DFT results

At the r2SCAN level, a (001) slab of CaKSF (Pnma) shows a VBM depth below vacuum of 5.09 eV.
At the r2SCAN level, a (101) slab of ZnCuLiTe2 (P-4m2) shows a surface energy per unit area of 0.32 J/m².
At the r2SCAN level, UMg2N3 (C2/m) shows a mass density of 7.41 g cm⁻³, an energy above the lowest-energy combination of other phases of 28 meV/atom and an E_coh per atom of 5.18 eV atom⁻¹.
According to r2SCAN, Hg5Cd5Te2S8 (P21) has a mean atomic volume of 27.4 Å^3/atom.
At the HSE06+D3 level, AgF2 (silver(II) fluoride) (Fmm2) shows a formation energy per atom of -1.02 eV atom⁻¹. As measured, AgF2 (Pbca) has a formation enthalpy of -86 kcal/mol, or -1.24 eV/atom (298 K).
At the r2SCAN+U level, CuFeGe2O6 (C2/c) shows a formation energy per atom of -1.59 eV atom⁻¹.
At the HSE06 level, SnHgAg2Se2S2 (C2) shows a calculated lowest direct bandgap of 0.75 eV and a calculated band gap with SOC of 0.71 eV.
According to HSE06, CdCu2Ge5S12 (I-4) has a calculated lowest direct bandgap of 2.57 eV and a calculated band gap with SOC of 2.56 eV.
At the r2SCAN+rVV10, against HSE06's band edges level, Sb on Te's site in CuTe2O4Br (Pca21) shows a donor energy level below the bottom of the conduction band of 2.20 eV, a dopant acceptor ionisation energy from the valence-band edge of 1.02 eV and a deepest defect level measured from the nearest band edge of 1.02 eV.
At the RPBE level, Sn2Nb (I4/mcm) (slab: large) (remark: −0.07 eV on another face) shows a H adsorption energy (RPBE) of -0.66 eV.
According to r2SCAN+rVV10, KLiSn2 (I41/acd) (remark: with most of the surface rearranged) has a Wulff-averaged surface energy of 0.31 J/m², an ECS flatness of 1.1, an elongation of the equilibrium crystal shape of 1 and an energy of formation for a particle 5 nanometres in size of -0.203 eV atom⁻¹.
According to r2SCAN+rVV10, Al2GeSe4 (R-3m) has a net magnetic moment μ of 0.00 μB per atom.
According to PBEsol, the (010) surface of Ca5YGe3 (Imm2) has a work function Φ of 2.77 eV.
At the r2SCAN level, the Va_Cu× defect in Cu3K3Sb2 (R-3m) (Cu-rich chemical potentials) shows a formation enthalpy of 0.45 eV.
At the r2SCAN+rVV10 level, Sr3Cs2Si4Te4O24 (R-3) shows a shear modulus of 40 GPa and an elastic modulus (E) of 99 GPa.
According to r2SCAN, Ta10O11 (P4/mmm) has a compression modulus of 191 GPa.
According to PBEsol, Ga5Ti12C6Te (P-6m2) has a mass density of 5.72 g cm⁻³, an energy above the lowest-energy combination of other phases of 35 meV/atom and a density of states at the Fermi level of 0.32 per eV per atom.
According to r2SCAN+rVV10, KPb14RuO16 (P4mm) (remark: the magnetic order is undecided) has a net magnetic moment μ of 0.09 μB per atom.
According to r2SCAN, MnNiAl2 (I4/mmm) has a mean atomic volume of 12.7 Å^3/atom.
At the r2SCAN+U (on a learned potential's structures, which DFT didn't relax again where its forces were small, with any size correction from that potential's own relaxations) level, Mg4CuO5 (P21/m) shows a migration energy for vacancy-mediated O diffusion along the most favorable pathway of 1.47 eV.
According to HSE06, LiOH·H2O (Pm) has a calculated lowest direct bandgap of 6.82 eV.
At the r2SCAN level, a (301) slab of Hg2Ag3Sc (P21/m) shows a work function Φ of 4.19 eV.
According to r2SCAN+rVV10, with faces that a learned potential relaxed and DFT didn't, CuBaP (P213) has an E_f (5 nm NP, from slabs relaxed by MLIP, not DFT) of -0.737 eV atom⁻¹.
At the r2SCAN+rVV10, against HSE06's band edges level, the Ge_As defect in Al7As4PS3 (Pmc21) shows a dopant acceptor ionisation energy from the valence-band edge of 0.67 eV and a deepest defect level measured from the nearest band edge of 0.67 eV.
According to HSE06, SiS2 (silicon disulfide) (I-42d) has a calculated lowest direct bandgap of 4.75 eV, a mass density of 0.73 g cm⁻³ and an energy above the lowest-energy combination of other phases of 12 meV/atom. In the lab, SiS2 (Ibam) shows a density of 2020 kg/m³ (298 K).
At the r2SCAN level, Se2S (C2) shows a shear modulus of 7 GPa and an elastic modulus (E) of 18 GPa.
According to r2SCAN, Pd4LaBaGeSi3 (P4/mmm) has a compression modulus of 77 GPa.
At the r2SCAN level, AcSCl (F-43m) shows a mean atomic volume of 29.3 Å^3/atom.
According to r2SCAN, Cu3AsTe4 (P-43m) has a mean atomic volume of 26.5 Å^3/atom.
At the r2SCAN level, V4Cu4LaSr7O24 (P-43m) shows a mean atomic volume of 11.4 Å^3/atom.
According to r2SCAN, HfTa7O20 (P1) has a formation energy per atom of -3.05 eV atom⁻¹.
According to HSE06, Ta2BiLi4SbO12 (Pc) has a calculated band gap with SOC of 2.71 eV.